DFT results

| crystal | system | functional | remark | ¹¹⁵In quadrupolar coupling constant C_Q [MHz] | electric field gradient asymmetry parameter |
|---|---|---|---|---|---|
| amorphous InGaZnO₄ with a low mass density of 4.75 g cm⁻³ | In atom (bonded to 5 O; 3.81 Å from the defect) at an O vacancy (charge +2; the missing O was bonded to 3 In and 1 Ga; nearest metals In at 2.4 Å, In at 2.6 Å, Ga at 2.7 Å, In at 3.0 Å and Zn at 3.6 Å) | r²SCAN | such values missed their lab check, which had only other elements; a learned potential made the glass; the structure isn't a minimum in HSE06; includes a lasting rearrangement of the glass | 371 | 0.40 |